Calculated properties

formula & space group & system & functional & remark & result \\
\hline
Sn2Si3C4Ge & R3m & - & r2SCAN+SOC & - & electronic density of states near the Fermi level (within about 0.2 eV) 0.096 states/eV per atom \\
VZn$_3$Cu$_2$ & P4/mmm & - & MS-PBEl & - & electronic density of states near the Fermi level (within about 0.2 eV) 0.430 states/eV per atom \\
BaCa$_2$MgO & P4/mmm & lattice fixed to that of BaSr$_2$MgO & HSE06 hybrid DFT & - & electronic density of states near the Fermi level (within about 0.2 eV) 0.532 states/eV per atom \\
VRh & P2/m & (001) plane strained biaxially by -1% & DFT-LDA & - & electronic density of states near the Fermi level (within about 0.2 eV) 0.695 states/eV per atom; E$_{strained}$ − E$_{unstrained}$ 3.859 meV atom⁻¹; average in-plane stress (tensile positive) -5.249 GPa \\
Ti$_2$Co & I4/mmm & external pressure of 8 GPa & optB88-vdW & - & electronic density of states near the Fermi level (within about 0.2 eV) 0.872 states/eV per atom; Fermi-surface average of v$_F$ 2.702 10⁵ m/s; maximum atom-resolved spin moment 0.029 Bohr magnetons \\
Ir2Pt & I4/mmm & - & r2SCAN meta-GGA & - & electronic density of states near the Fermi level (within about 0.2 eV) 1.176 states/eV per atom; Fermi-surface average of v$_F$ 4.964 10⁵ m/s; free-carrier plasma energy averaged over all directions 8.189 eV; intraband plasma frequency ω$_p$ (E ∥ ab) 8.450 eV; Drude plasma energy ħω_p along the c axis 7.639 eV; mean ρ$_0$ × λ over crystal directions 4.408 10⁻¹⁶ Ω m² \\
EuSi$_2$ (europium disilicide) & P6/mmm & - & PBEsol+U & not the ground state & electronic density of states near the Fermi level (within about 0.2 eV) 0.455 states/eV per atom; Fermi-surface average of v$_F$ 5.162 10⁵ m/s; spin polarization near E$_F$ -11.41 %; maximum atom-resolved spin moment 6.899 Bohr magnetons \\
Ga$_2$AlAsSb$_2$ & I$\bar{4}$m2 & -3% strain along [110], no Poisson relaxation & HSE06 hybrid DFT & - & electronic density of states near the Fermi level (within about 0.2 eV) 0.336 states/eV per atom \\
Sr$_2$YScPt$_4$Zn$_2$ & C222 & - & r2SCAN meta-GGA & - & electronic density of states near the Fermi level (within about 0.2 eV) 0.475 states/eV per atom \\
CaScCu2Ga2 & P-3m1 & - & r2SCAN meta-GGA & - & electronic density of states near the Fermi level (within about 0.2 eV) 0.427 states/eV per atom; free-carrier plasma energy averaged over all directions 4.458 eV; intraband plasma frequency ω$_p$ (E ∥ ab) 4.767 eV; Drude plasma energy ħω_p along the c axis 3.767 eV; mean ρ$_0$ × λ over crystal directions 15.92 10⁻¹⁶ Ω m²; ρλ figure of merit for basal-plane transport 14.42 10⁻¹⁶ Ω m² \\
NbRu$_3$ & I4/mmm & lattice fixed to that of NbAl$_3$ & WC & - & electronic density of states near the Fermi level (within about 0.2 eV) 1.287 states/eV per atom; Fermi-surface average of v$_F$ 3.733 10⁵ m/s \\
Cr$_2$CP$_2$ & C2/m & lattice fixed to that of V$_2$CP$_2$ & vdW-DF-cx & - & electronic density of states near the Fermi level (within about 0.2 eV) 0.854 states/eV per atom \\
Au$_3$Hg$_2$ & I4/mmm & - & HSE06 hybrid DFT & doubtful & electronic density of states near the Fermi level (within about 0.2 eV) 0.253 states/eV per atom \\
Au$_5$Sn & C2 & - & DFT (PBEsol) & - & electronic density of states near the Fermi level (within about 0.2 eV) 0.279 states/eV per atom \\
CdCuSi & F-43m & - & HSE06 hybrid DFT & - & electronic density of states near the Fermi level (within about 0.2 eV) 0.289 states/eV per atom; Fermi-surface average of v$_F$ 11.66 10⁵ m/s \\
PdNb$_2$Se$_6$ & C2/m & lattice fixed to that of PdNb$_2$S$_6$ & optB88-vdW & - & electronic density of states near the Fermi level (within about 0.2 eV) 0.223 states/eV per atom \\
InSi$_2$ & R$\bar{3}$m & lattice fixed to that of InGa$_2$ & HSE06 hybrid DFT & - & electronic density of states near the Fermi level (within about 0.2 eV) 0.372 states/eV per atom; Fermi-surface average of v$_F$ 8.782 10⁵ m/s \\
Cd$_3$Pt$_4$Zn & I4/mmm & - & SCAN+rVV10 & - & electronic density of states near the Fermi level (within about 0.2 eV) 0.247 states/eV per atom \\
Ru$_4$SnN$_2$O & P$\bar{6}$m2 & - & WC & - & electronic density of states near the Fermi level (within about 0.2 eV) 0.915 states/eV per atom \\
V$_2$CN & P$\bar{6}$m2 & - & HSE06 hybrid DFT & - & electronic density of states near the Fermi level (within about 0.2 eV) 0.432 states/eV per atom; Fermi-surface average of v$_F$ 5.332 10⁵ m/s \\
Hf2CrN3 & Immm & - & DFT (PBEsol) & - & electronic density of states near the Fermi level (within about 0.2 eV) 0.301 states/eV per atom; spin polarization near E$_F$ -25.11 %; G$_H$ 148.3 GPa; Young's modulus E in the Hill approximation 374.6 GPa; maximum atom-resolved spin moment 2.124 Bohr magnetons; Voigt-Reuss-Hill Poisson ratio ν$_{VRH}$ 0.263 \\
MgPd$_3$Ag$_2$ & P$\bar{3}$m1 & - & PBEsol+SOC & - & electronic density of states near the Fermi level (within about 0.2 eV) 0.216 states/eV per atom \\
MgScCu4 & F-43m & -1% uniaxial strain along [111] & HSE06 hybrid DFT & - & electronic density of states near the Fermi level (within about 0.2 eV) 0.422 states/eV per atom; E$_{strained}$ − E$_{unstrained}$ 0.737 meV atom⁻¹; uniaxial stress (tension positive) -1.613 GPa \\
Ca$_2$AlC$_4$ & I4/mmm & - & rMS-RPBEl & - & electronic density of states near the Fermi level (within about 0.2 eV) 0.586 states/eV per atom \\
TiV4Mo3 & P4/mmm & - & HSE06 hybrid DFT & - & electronic density of states near the Fermi level (within about 0.2 eV) 0.984 states/eV per atom \\
In4AsSb3 & P3m1 & - & DFT (PBEsol) & - & electronic density of states near the Fermi level (within about 0.2 eV) 0.044 states/eV per atom \\
TiRuRhGe & F$\bar{4}$3m & lattice fixed to that of MnRuRhGe & HSE06 hybrid DFT & - & electronic density of states near the Fermi level (within about 0.2 eV) 0.907 states/eV per atom; Fermi-surface average of v$_F$ 2.262 10⁵ m/s \\
Ti$_3$Ir$_2$NiGa$_2$Al & Amm2 & - & DFT-LDA & - & electronic density of states near the Fermi level (within about 0.2 eV) 0.364 states/eV per atom \\
MgCoB & P4/nmm & - & AM05 & - & electronic density of states near the Fermi level (within about 0.2 eV) 0.213 states/eV per atom \\
Y$_2$PdAg & P4/mmm & biaxially strained by +2% in the (110) plane, cell otherwise fixed & HSE06 hybrid DFT & - & electronic density of states near the Fermi level (within about 0.2 eV) 0.581 states/eV per atom; average in-plane stress (tensile positive) 3.177 GPa \\
RuPd & P4/nmm & - & HSEsol & - & electronic density of states near the Fermi level (within about 0.2 eV) 0.784 states/eV per atom; Fermi-surface average of v$_F$ 6.066 10⁵ m/s \\
IrRh & P4/mmm & - & N12 & - & electronic density of states near the Fermi level (within about 0.2 eV) 1.167 states/eV per atom; Fermi-surface average of v$_F$ 5.695 10⁵ m/s; free-carrier plasma energy averaged over all directions 9.665 eV; intraband plasma frequency ω$_p$ (E ∥ ab) 9.737 eV; Drude plasma energy ħω_p along the c axis 9.519 eV; mean ρ$_0$ × λ over crystal directions 3.649 10⁻¹⁶ Ω m² \\